First-principles data

formula, space group, case, measured, method, remark, result
PbSiS4, I-4, -, -, PET-OMat-S (machine-learned potential), -, B0 12 GPa
Pd2B, Pnnm, "uniaxial strain ∥ [001]: +2%, transverse dimensions constant", -, r²SCAN, -, average DOS within approximately ±0.2 eV of the Fermi level 0.270 states/eV per atom; ΔE vs. the undeformed cell 4.034 meV/atom; applied uniaxial stress (σ > 0 for tension) 4.997 GPa
GaCl2Br, C2/m, at p = 6 GPa, -, LDA, without LO-TO splitting, maximum zone-center phonon frequency (no LO-TO splitting) 461 cm-1
AgAcPb2Se4, I4/mmm, -, -, PBEsol, -, B0 56 GPa
BaZn3, P4/mmm, -, -, HSE06, doubtful, mean Fermi velocity ⟨vF⟩ 5.530 10⁵ m/s
SrMgZnN2, I4mm, -, -, SCAN+rVV10, -, cell volume per atom 16.0 Å3/atom
Ca3SbBr2Cl, P4/mmm, -, -, r2SCAN+D3(BJ), -, mh* (harmonic average over directions) 0.372 m₀; max. Γ phonon freq. (computed cell) 250.6 cm-1
MnFe3Co2Ni2, C222, -, -, PET-OMat-S (machine-learned potential), -, B0 114 GPa
Cu2PbTe3, Imm2, -, -, rev-vdW-DF2, -, computed Eg 0.00 eV
Sc3GaO, Pm-3m, -, -, SevenNet-l3i5 (machine-learned potential), without LO-TO splitting, maximum zone-center phonon frequency (no LO-TO splitting) 370 cm-1
ScTi, P-6m2, "(1,1) superlattice", -, LDA, -, formation enthalpy 0.10 eV/atom
scandium(III) selenide, Immm, [010] axis strained uniaxially by +1%, unstrained Sc2Se3 (Fddd): band gap 2.13 eV, HSE06, -, computed smallest valence-to-conduction band gap at the same k-point 2.218 eV
Zr2Te3SeCl4, Cm, sheared by +4.5% between the [100] and [010] axes, -, PBEsol, doubtful: it relaxed to a cell whose proportions differ from the given one's by over 8%, lowest q = 0 optical phonon frequency ν_opt (minus sign if imaginary) 56.59 cm-1
AcLuTe3, Cmcm, -, -, r2SCAN+rVV10, -, mh* (harmonic average over directions) 0.354 m₀
Mg4LaAg, P4/mmm, -, -, r²SCAN, doubtful, average DOS within approximately ±0.2 eV of the Fermi level 0.504 states/eV per atom
TiRuNiZn, Pmmm, on the lattice of ScRuNiZn, -, LDA, doubtful, average DOS within approximately ±0.2 eV of the Fermi level 0.264 states/eV per atom